Calculated properties

Calculations on SnZrZn4SiGeN8 (P1, #1) with DFT (LDA) (remark: doubtful: it includes the strain energy of another functional's geometry) yield a formation energy referenced to the P1 phases of Zn4Sn2SiGeN8 and Zn4Zr2SiGeN8 of 0.452 meV/atom.